Simulation summary

a-In–Ga–Zn–O with cation ratio In:Ga:Zn = 1:3:6, Zn atom (neighbours O at 1.95, 1.97 and 2.12 Å; H at 1.57 Å; nearest metal Zn at 2.79 Å; 1.57 Å from the defect) at interstitial H (charge -1; as H on metal; nearest metals Zn at 1.6 Å, Zn at 1.9 Å, Zn at 2.7 Å, Ga at 2.9 Å and Zn at 3.3 Å) by HSE06 on r²SCAN geometries (remark: such values missed their lab check; a learned potential made the glass; usually not the lowest form at this charge; includes a lasting rearrangement of the glass) → ⁶⁷Zn NQCC (C_Q) 29.2 MHz, quadrupolar asymmetry parameter ηQ 0.70
non-crystalline Ga-Zn oxide of metal composition Ga:Zn = 1:5, Zn atom (bonded to 4 O; 3.95 Å from the defect) at interstitial H (charge -1; as a hydroxyl; nearest metals Zn at 2.2 Å, Zn at 2.3 Å, Zn at 2.3 Å, Zn at 2.4 Å and Zn at 2.5 Å) by r2SCAN (remark: such values missed their lab check; a learned potential made the glass; it may ionize in a larger cell; metals trap two of the electrons, and in HSE06 such forms are almost never as stable as charge +1) → ⁶⁷Zn NQCC (C_Q) 21.2 MHz, quadrupolar asymmetry parameter ηQ 0.36
amorphous In-Zn oxide (In:Zn = 1:2), Zn atom (bonded to 4 O at 1.95 to 2.03 Å) (the lower in coupling of 2 such), defect-free, quenched sample 6 by r2SCAN (remark: such values missed their lab check; a learned potential made the glass; the sign means little, as η is near 1) → ⁶⁷Zn NQCC (C_Q) -14.8 MHz, quadrupolar asymmetry parameter ηQ 0.92
non-crystalline In-Zn oxide of metal composition In:Zn = 1:3, Zn atom (bonded to 5 O; 2.50 Å from the defect) at interstitial H (charge -1; as a hydroxyl; nearest metals Zn at 2.3 Å, Zn at 2.5 Å, Zn at 2.7 Å, In at 2.7 Å and In at 2.7 Å) by HSE06 on r²SCAN geometries (remark: such values missed their lab check; a learned potential made the glass; it may ionize in a larger cell; metals trap two of the electrons, and in HSE06 such forms are almost never as stable as charge +1) → ⁶⁷Zn NQCC (C_Q) -30.3 MHz
non-crystalline In-Zn oxide of metal composition In:Zn = 1:5, Zn atom (bonded to 4 O; 3.23 Å from the defect) at an O vacancy holding one H (charge -1; as H on metal; the missing O was bonded to 1 In and 3 Zn; nearest metals Zn at 1.6 Å, Zn at 1.9 Å, In at 2.1 Å, Zn at 2.5 Å and Zn at 3.1 Å) by HSE06 on r²SCAN geometries (remark: such values missed their lab check; a learned potential made the glass; it may ionize in a larger cell; metals trap two of the electrons, and in HSE06 such forms are almost never as stable as charge +1) → ⁶⁷Zn NQCC (C_Q) -16.8 MHz